Calculated properties

With r2SCAN+rVV10, we obtain for a two-dimensional crystal of Se$_4$Sn$_3$ (R$\bar{3}$m, #166) (2 monolayers) a work function of 5.18 eV.
Calculations on the (110) surface of ScAuZnIn (F-43m) (11.7 Å film) with WC yield a density of states within about 0.2 eV of the Fermi level of 0.445 states/eV per atom.
With optB88-vdW, we obtain for Ge substituting for Sn in 2H-SnS2 (P-3m1) (1 in 9) (remark: doubtful: it includes the strain energy of another functional's geometry) a substitution energy of 0.80 eV.
Calculations on the neutral O interstitial in Al$_5$Cu (P$\bar{3}$m1, #164) (copper-rich, 24 atoms/cell) with DFT-PBEsol yield a defect formation energy of -3.61 eV.
With DFT-HSE06, we obtain for Al$_3$AuSc$_2$ (P6$_3$/mmc, #194) a calculated band gap of 0.00 eV.
Calculations on In-site Si (site 2 of 3) in Al$_3$AsIn$_3$P$_5$ (P1, #1) (sublattice concentration 1/6) with SCAN (remark: doubtful: it includes the strain energy of another functional's geometry) yield a substitution energy of 1.33 eV.
Calculations on the (100) Au$_2$Zr surface (I4/mmm, #139) (7.1 Å thick) with DFT-r2SCAN yield a mean distance to the nearest neighbour of 2.814 Å, a distance between the film's outermost nuclei of 5.227 Å and a shortest distance between two atoms of 2.793 Å.
With B3LYP, we obtain for ClEu$_2$H$_3$ (P$\bar{3}$m1, #164) a largest spin moment on one atom of 6.813 μB.
With DFT-r2SCAN, we obtain for the neutral Li interstitial in F$_5$Hg$_2$Rb (Immm, #71) (cell size N$_{atoms}$ = 32) a calculated widest gap near the Fermi level of 1.853 eV and a calculated gap between filled and empty levels of 0.000 eV.
As measured, Rb (Im-3m) has a band gap of 0 eV (a metal, no gap). Calculations on Rb (I4/mmm, #139) with DFT-PBEsol yield a calculated band gap of 0.00 eV.
With DFT-PBEsol, we obtain for a thin film exposing the (010) face of GaNaO$_2$ (~7 Å thick) a lattice constant a of 5.309 Å, a lattice constant b of 5.533 Å, a mean distance to the nearest neighbour of 1.906 Å and a height between the outermost atoms of 5.959 Å.
With DFT-HSE06, we obtain for O-site N in GeOSc (P4/nmm, #129) (sublattice concentration 1/8) (remark: doubtful) a density of states within about 0.4 eV of the Fermi level of 0.149 states/eV per atom.